compound	case	functional	remark	effective coordination number in cation layer 1 (counted from the surface, mean of both faces)	effective coordination number in cation layer 2 (counted from the surface, mean of both faces)	effective coordination number in cation layer 3 (counted from the surface, mean of both faces)
freestanding HfO₂ membrane with (010) faces and 6 cation layers, derived from the monoclinic P21/c polymorph	1×2 in-plane supercell, unpassivated	r2SCAN+rVV10	not checked against measurements	5.3	6.5	6.6